hexagonal HfV<sub>6</sub>P<sub>4</sub> (P-6m2, #187)
functional: r²SCAN
bulk modulus: 184 GPa